trigonal Al1 B1 N2 in P3m1 (under biaxial strain of -1.2% in the (0001) plane) was studied in GW (G0W0 from PBE), where its calculated band gap equals 5.42 eV.
monoclinic Mo1 Re1 S2 Se2 in Cm ((100)-plane biaxial strain: +1.6%, cell clamped out of plane) was studied in DFT (PBE), where its calculated band gap equals 0.00 eV.
Within PBE+D3, GaSbN2 in P3m1 (on the lattice of GaAlN2) is found to have a calculated band gap of 0.00 eV.
TaMoN2 in P-3m1 (+1.6% biaxial strain in the (10-10) plane) was studied in LAK, where its calculated band gap equals 0.00 eV.